First-principles data

compound  system  theory  remark  N-Cu ICOHP (avg.), added N attached to 5 Cu [eV]  mean N-Cu bond order (ICOBI) for added N bonded to 5 Cu
initially bare Cu(111), after adsorbing 6.1 N per nm²  0.66 nm² cell  r²SCAN+rVV10  a rebuilt layer, which a real surface needn't reach; from a provisional projection  -2.53  0.32